Formula  Symmetry  Functional  Isotropic shear modulus μ (Hill approximation) [GPa]  Polycrystalline Young's modulus (Hill) [GPa]  Elastic stiffness coefficient c11 [GPa]  Elastic stiffness coefficient c12 [GPa]  Elastic stiffness coefficient c13 [GPa]  Elastic stiffness coefficient c33 [GPa]
ZnYIn  #189  PET-OMAD-S (machine-learned potential)  36.31  92.51  108.0  40.45  56.44  91.25
BeSrSbH  #156  PET-OMat-S (machine-learned potential)  36.76  88.46  113.1  28.22  23.02  79.45